With PBEsol on HSE06 geometries, we obtain for a defect pair of substitutional Al and C in an interstitial position in diamond cubic Si (charge 0, spin 1/2, about C2v symmetry, nucleus: Si with 4 Si at 2.33 to 2.36 Å, 3.24 Å from the atom with the most spin, mean of 4 alike) a net unpaired spin inside the atomic Voronoi polyhedron of 0.035 electrons.
Calculations on Fe on Si's site in 4H-SiC [P63mc] (4H polytype, charge +1, spin 3/2, on the hexagonal site of Si, about C3v symmetry, nucleus: Si with 4 C at 1.87 to 1.89 Å, 3.13 Å from the atom with the most spin, mean of 3 alike) with HSE06 (remark: the ground state is unsure) yield a net unpaired spin inside the atomic Voronoi polyhedron of 0.021 electrons, a local s-channel spin population (PAW-sphere projection) of 0.004 electrons and a PAW-sphere p spin population of the atom of 0.010 electrons.
With r2SCAN on HSE06 geometries, we obtain for a Mg atom occupying a Si lattice site in β-N4Si3 (charge -1, spin 1/2, about Cs symmetry, nucleus: Si with 4 N at 1.64 to 1.77 Å, 3.52 Å from the atom with the most spin, mean of 2 alike) a net unpaired spin inside the atomic Voronoi polyhedron of 0.000 electrons.
With DD-PBE0 on HSE06 geometries, we obtain for vanadium (V, which isn't a vacancy) on Si's site in α-quartz SiO2 [P3221] (charge 0, spin 1/2, about C2 symmetry, nucleus: V with 4 O at 1.76 to 1.77 Å, part of the defect and with the most spin) a net unpaired spin inside the atomic Voronoi polyhedron of 0.934 electrons.
With r2SCAN on HSE06 geometries, we obtain for F on O's site next to a vacancy of O in monoclinic HfO2 [P21/c] (charge 0, spin 1/2, on the O site with 4 Hf at a mean 2.20 Å and the O site with 3 Hf at a mean 2.08 Å, about C1 symmetry, nucleus: Hf with 5 O at 2.09 to 2.22 Å and 1 F at 2.21 Å, with the most spin) a net unpaired spin inside the atomic Voronoi polyhedron of 0.330 electrons.